DFT results

r2SCAN on HSE06 geometries predicts that an iron-for-silicon substitution in 4H-SiC (4H polytype, charge +2, spin 1, on the hexagonal site of Si, about C3v symmetry, nucleus: C with 4 Si at 1.88 to 1.90 Å, 4.74 Å from the atom with the most spin, mean of 6 alike) (remark: may be spin-contaminated; in a test radical the isotropic part was over 25% off the all-electron value) has a ¹³C Fermi contact term a of -0.28 MHz and an anisotropic ¹³C HFC A_aniso (A∥ = A_iso + 2A_aniso) of -0.53 MHz.